When the band of the bend of SiH bonded to three Si (2 modes per cell) at the reacting site after the step SbH3(g) → SbH2* + H* (at the two atoms of one dimer (bare Si and bare Si)) on clean Si(001)-(2×1) surface (2.4 nm² cell) is calculated with rev-vdW-DF2 (remark: the product may have lower forms), the intensity-weighted average harmonic wavenumber is 596 cm^-1.